[r2SCAN, on the structure from r2SCAN+rVV10, of the electrons alone, at long wavelengths] alpha-SnSe: r2SCAN refractive index = 3.877, r2SCAN birefringence = 0.259 [lab value: refractive index = 3.9 (orthorhombic distorted rock salt, 300 K)]
[r2SCAN, on the structure from r2SCANh, of the electrons alone, at long wavelengths] Ag2CdSiTe4 in I-42m: r2SCAN refractive index = 3.039, r2SCAN birefringence = 0.042
[r2SCAN, on the structure from r2SCANh, of the electrons alone, at long wavelengths] orthorhombic Pb2PtO4 (lead platinum oxide) in #55: r2SCAN refractive index = 2.542, r2SCAN birefringence = 0.174
[r2SCAN, on the structure from HSEsol, of the electrons alone, at long wavelengths] orthorhombic Ba3Al2As4 (barium aluminum arsenide) in #62: r2SCAN refractive index = 2.925, r2SCAN birefringence = 0.100
[r2SCAN, on the structure from r2SCANh, of the electrons alone, at long wavelengths] orthorhombic In2TiO5 (indium titanium oxide) in #62: r2SCAN refractive index = 2.223, r2SCAN birefringence = 0.126
[r2SCAN, on the structure from HSE06, of the electrons alone, at long wavelengths] zinc-blende CdS in #216: r2SCAN refractive index = 2.345, r2SCAN birefringence = 0.000 [lab value: refractive index = 2.5 (hawleyite, at 589 nm); CdS (P63mc): size of the birefringence = 0.023 (cadmium yellow pigment)]
[r2SCAN, on the structure from r2SCANh, of the electrons alone, at long wavelengths] monoclinic Cu2SiTe3 in #9: r2SCAN refractive index = 3.741, r2SCAN birefringence = 0.376
[r2SCAN, on the structure from r2SCAN+rVV10, of the electrons alone, at long wavelengths] hexagonal Sn3WO6 (tin tungsten oxide) in #173: r2SCAN refractive index = 2.468, r2SCAN birefringence = 0.115